{"formula": "Hf2 O7 Sc2", "sg": "Fd-3m", "xc": "HSE06", "electron effective mass [m0]": 0.66}
{"formula": "Al2 B1 Ga2 P5", "sg": "R3m", "xc": "HSE06", "electron effective mass [m0]": 0.23}
{"formula": "KNaCdSnS4", "sg": "I-4", "xc": "PBEsol", "electron effective mass [m0]": 0.28}
{"formula": "Ag2 C3 Cu1 N3 Se3", "sg": "Cm", "xc": "BLYP+U+D3(BJ)", "electron effective mass [m0]": 0.46}
{"formula": "Be1 Te2 Zn1", "sg": "Pmc2₁", "xc": "r2SCAN+D3(BJ)-ATM", "electron effective mass [m0]": 0.32}
{"formula": "Ca1 O1 Se1 Zn1", "sg": "P6₃mc", "xc": "PBEsol+D3", "electron effective mass [m0]": 0.20}
{"formula": "ZrGeS3Se", "sg": "Cmc21", "xc": "r2SCAN+rVV10", "electron effective mass [m0]": 0.60}
{"formula": "Cl4 Na1 O1 Sb1", "sg": "C2/m", "xc": "LDA", "electron effective mass [m0]": 0.38}
{"formula": "Ag2 Be1 Ge1 O4", "sg": "I-4", "xc": "HISS+SOC", "electron effective mass [m0]": 0.38}
{"formula": "AuTlI2Br2", "sg": "C2/c", "xc": "TASK", "electron effective mass [m0]": 0.54}
{"formula": "S2 Te1 Zn3", "sg": "I-4m2", "xc": "PBEsol", "electron effective mass [m0]": 0.13}
{"formula": "BaCaMg4Sb2Bi2", "sg": "Cm", "xc": "mTASK", "remark": "doubtful", "electron effective mass [m0]": 0.36}
{"formula": "ordered Cs₀.₅Rb₀.₅GaO₂", "sg": "I-4", "xc": "PBEsol", "electron effective mass [m0]": 0.35}
{"formula": "Ba2Ge", "sg": "Fm-3m", "xc": "TASK", "electron effective mass [m0]": 0.73}
{"formula": "ordered KMg₀.₅Cd₀.₅As", "sg": "P-4m2", "xc": "r2SCAN", "electron effective mass [m0]": 0.13}
{"formula": "Li1 O2 Y1", "sg": "R-3m", "xc": "PBEsol", "electron effective mass [m0]": 0.50}
{"formula": "Bi3 Sc1 Se2 Te4", "sg": "Pm", "xc": "mTASK", "electron effective mass [m0]": 0.28}
{"formula": "Al1 O8 Sc1 Ta2", "sg": "Imm2", "xc": "r2SCAN+D3(BJ)", "electron effective mass [m0]": 0.97}
{"formula": "Bi1 Lu2 O6 Sb1", "sg": "R3", "xc": "r2SCAN", "electron effective mass [m0]": 0.62}
{"formula": "ordered Ga₀.₆₂₅Al₀.₃₇₅P", "sg": "R3m", "xc": "HSE06", "electron effective mass [m0]": 0.38}
{"formula": "ordered GaP₀.₂As₀.₈", "sg": "I-4", "xc": "r2SCAN+SOC", "electron effective mass [m0]": 0.07}
{"formula": "Au2 Bi1 Cl6 Tl1", "sg": "R-3", "xc": "SG4", "electron effective mass [m0]": 0.45}
{"formula": "Ac1 Ca1 Ga1 O4", "sg": "I4mm", "xc": "r2SCAN", "electron effective mass [m0]": 0.56}
{"formula": "Ga1 Nb1 O4", "sg": "I-4", "xc": "PBEsol", "remark": "doubtful", "electron effective mass [m0]": 0.88}